Compound & Symmetry & Method & Remark & ΔE_f [eV per atom] \\
\hline
TiCu₂ & P6/mmm, No. 191 & r2SCAN & - & -0.11 \\
SrAuCuGe2 & I-4m2 & LDA & - & -0.48 \\
Mo₃P & Pm3̄n, No. 223 & optB88-vdW & - & -0.12 \\
TiNbMoAl & P4mm, No. 99 & HSE06 & - & -0.34 \\
Cs₂MgH₄ & I4/mmm, No. 139 & r2SCAN & - & -0.32 \\
Li₂CdPbO₄ & I4̄2m, No. 121 & HSE06 & - & -1.34 \\
Cu₂FeSiSe₄ & Fmm2, No. 42 & SevenNet-0 (machine-learned potential) & - & -0.27 \\
Mg2CdO3 & Immm & SCAN+rVV10 & - & -2.42 \\
Au₂Zn₃ & P3̄m1, No. 164 & PET-MAD-S 1.6 (machine-learned potential) & - & -0.21 \\
Ba2TiSnO6 & Fm-3m & N12 & - & -2.65 \\
HfTiSn & I4mm, No. 107 & LDA & - & -0.36 \\
Ag₃Cu & I4/mmm, No. 139 & PET-MAD-S 1.6 (machine-learned potential) & - & 0.09 \\
TiRhPdCu & Pmmm, No. 47 & rev-vdW-DF2 & doubtful: it includes the strain energy of another functional's geometry & -0.56 \\
Y6Ag3AuIn2 & I4mm & PBEsol & - & -0.51 \\
Zn2TiSe2S2 & Fmm2 & PET-OMat-S (machine-learned potential) & - & -0.82 \\
Nb₃CN₂ & P6̄2m, No. 189 & TM & - & -0.98 \\